Q: What does r2SCAN+rVV10 give for monolayer PtSTe stacked on monolayer MoₓW₁₋ₓSe₂ (x = 0.5)?
A: The interlayer binding energy is 16.0 meV/Å², the interlayer spacing is 3.69 Å and the interfacial dipole step ΔV is -0.0774 eV.

Task: estimate the r2SCAN+rVV10 result for a SrMg₂Sb₂(0001)/MoSe₂(0001) stack, lattice match 2.
Answer: W_sep 0.434 J/m^2, shortest interatomic distance across the interface 2.84 Å and interface dipole barrier -0.719 eV

Q: What does r2SCAN+rVV10 give for a Ta(100)/OsAl₂(001) stack, lattice match 2 (remark: this method failed a lab check: work of separation)?
A: The W_sep is 4.59 J/m^2.

Q: What does DFT (r2SCAN) give for orthorhombic TiGe in #62?
A: The V/N is 16 Å³/atom.

Q: What does r2SCAN+rVV10 give for an AlInN₂(110) [wurtzite (10-10)]/NaLuS₂(0001) stack, lattice match 2?
A: The W_sep is 0.764 J/m^2, the shortest interatomic distance across the interface is 2.27 Å and the interface dipole barrier is 2.11 eV.

Q: What does r2SCAN+rVV10 with HSE06 band edges give for CdP₂(110) with a CaCO₃(101̄1) overlayer, lattice match 2?
A: The VBO (CaCO₃ relative to CdP₂) is -2.99 eV and the CBO (CaCO₃ relative to CdP₂) is 2.03 eV.

Task: estimate the r2SCAN+rVV10 result for a ZnO(101̄0)/HfO₂(001) [Pbca] stack.
Answer: W_sep 1.57 J/m^2, shortest interatomic distance across the interface 1.94 Å and interface dipole barrier -0.524 eV

Task: estimate the r2SCAN+rVV10 result for a Lu(0001)/BeP₂(111̄) stack (remark: this method failed a lab check: work of separation).
Answer: W_sep 2.76 J/m^2

Task: estimate the DFT (r2SCAN) result for PrNi2Ge2 in I4/mmm.
Answer: density 7.93 g cm⁻³, energy above the convex hull of competing phases -48 meV per atom and density of states at the Fermi energy 0.68 per eV per atom

Q: What does r2SCAN+rVV10 give for a CdTe(110)/HfSe₂(0001) stack?
A: The W_sep is 0.192 J/m^2, the shortest interatomic distance across the interface is 3.64 Å and the interface dipole barrier is -0.0386 eV.

Task: estimate the HSE06 with r2SCAN's spin-orbit shift result for monolayer YOI stacked on monolayer phosphorene.
Answer: calculated bandgap of phosphorene 1.55 eV and calculated bandgap of YOI 4.44 eV

Q: What does r2SCAN+rVV10 give for Fm-3m Al(111) on P6/mmm ThIr5(10-10)?
A: The W_sep is 4.04 J/m^2, the shortest interatomic distance across the interface is 2.35 Å and the work function of Al minus that of ThIr₅ is -1.49 eV.

Q: What does r2SCAN+rVV10 give for a LaS(100)/LaCuOSe(102) stack?
A: The shortest interatomic distance across the interface is 2.45 Å and the interface dipole barrier is -0.361 eV.

Q: What does HSE06+SOC give for the GaAs₁₋ₓSbₓ (x = 0.75)/InₓAl₁₋ₓAs (x = 0.9375) heterojunction grown on GaAs₀.₂₅Sb₀.₇₅(001)?
A: The CBO (In₀.₉₃₇₅Al₀.₀₆₂₅As relative to GaAs₀.₂₅Sb₀.₇₅) is -0.601 eV, the VBO (GaAs₀.₂₅Sb₀.₇₅ relative to In₀.₉₃₇₅Al₀.₀₆₂₅As) is 0.478 eV, the calculated bandgap of GaAs₀.₂₅Sb₀.₇₅ is 0.570 eV and the calculated bandgap of In₀.₉₃₇₅Al₀.₀₆₂₅As is 0.447 eV.

Q: What does r2SCAN+rVV10 give for a Pr₂O₂S(0001)/KI(100) stack?
A: The W_sep is 0.292 J/m^2, the shortest interatomic distance across the interface is 2.97 Å and the interface dipole barrier is 0.388 eV.

Task: estimate the r2SCAN+rVV10 result for a MgF₂(110)/Ba₂ZnBi₂(110) stack.
Answer: W_sep 0.573 J/m^2, shortest interatomic distance across the interface 2.57 Å and interface dipole barrier 1.06 eV

Q: What does r2SCAN+rVV10 give for a Bi(0001)/Nb₃Sn(111) stack?
A: The W_sep is 1.83 J/m^2, the shortest interatomic distance across the interface is 3.05 Å and the work function of Bi minus that of Nb₃Sn is 0.0857 eV.

Task: estimate the r2SCAN+rVV10 with HSE06 band edges result for monolayer MgCl₂ stacked on monolayer WSe₂ (remark: this method failed a lab check: barrier for holes).
Answer: VBO (WSe₂ relative to MgCl₂) 3.98 eV

Task: estimate the r2SCAN+rVV10 result for a Rh(100)/LaN(100) stack.
Answer: shortest interatomic distance across the interface 2.14 Å and interface dipole barrier 2.50 eV

Q: What does r2SCAN+rVV10 give for TiN(001) in contact with Zr-terminated orthorhombic perovskite-structured SrZrO₃(010)?
A: The interfacial separation is 2.11 Å.

Q: What does a dielectric-dependent hybrid+SOC give for the SrZrO₃/PbHfO₃ heterojunction grown on KTaO₃(001) (remark: this method failed a lab check: barrier for electrons)?
A: The CBO (PbHfO₃ relative to SrZrO₃) is -1.57 eV.

Q: What does r2SCAN+rVV10 give for an Y₅Si₃(101̄0)/Cu(100) stack, lattice match 4?
A: The W_sep is 3.01 J/m^2, the shortest interatomic distance across the interface is 2.29 Å and the work function of Y₅Si₃ minus that of Cu is -0.230 eV.

Q: What does r2SCAN+rVV10 give for a Ni₂Si(100)/Rb₂PtS₂(001) stack?
A: The shortest interatomic distance across the interface is 2.27 Å and the interface dipole barrier is 4.08 eV.

Task: estimate the r2SCAN+rVV10 result for an ErSb(100)/Cu(111) stack.
Answer: W_sep 1.94 J/m^2, shortest interatomic distance across the interface 2.61 Å and work function of ErSb minus that of Cu -0.800 eV

Task: estimate the r2SCAN+rVV10 with HSE06 band edges result for P4/nmm PaAs2(001) on P-4m2 AlInP2(001) [zincblende (100)] (remark: this method failed a lab check: a barrier's change between two metals on one substrate).
Answer: Schottky barrier to the conduction band 1.35 eV and Schottky barrier to the valence band 0.835 eV

Task: estimate the r2SCAN+rVV10 result for Pnma GdAlO3(100) on F-43m InP(110).
Answer: W_sep 0.637 J/m^2, shortest interatomic distance across the interface 2.21 Å and interface dipole barrier -0.674 eV

Task: estimate the r2SCAN+rVV10 result for a rhombohedral Ga₂O₃(011̄2)/ScNbO₄(010) stack.
Answer: W_sep 2.03 J/m^2, shortest interatomic distance across the interface 1.98 Å and interface dipole barrier 0.710 eV

Q: What does r2SCAN+rVV10 give for monolayer HfS₃ stacked on monolayer HfSSe?
A: The interlayer binding energy is 15.3 meV/Å², the interlayer spacing is 3.41 Å and the interfacial dipole step ΔV is -0.0826 eV.

Q: What does r2SCAN+rVV10 give for a PdTe₂(0001)/HfGeTe₄(010) stack?
A: The shortest interatomic distance across the interface is 3.34 Å and the interface dipole barrier is 0.227 eV.

Q: What does r2SCAN+rVV10 with HSE06 band edges give for BiF₃(100) with a GeS(100) overlayer?
A: The VBO (GeS relative to BiF₃) is 3.03 eV.

Task: estimate the r2SCAN+rVV10 with HSE06 band edges result for InSe(0001) [P6̄m2] with a Na₂O(111) overlayer.
Answer: VBO (Na₂O relative to InSe) 0.266 eV and CBO (Na₂O relative to InSe) 2.76 eV

Task: estimate the r2SCAN+rVV10 result for Pbam Ca2SnO4(101) on Fd-3m Ge(110).
Answer: W_sep 1.16 J/m^2, shortest interatomic distance across the interface 1.78 Å and interface dipole barrier -1.74 eV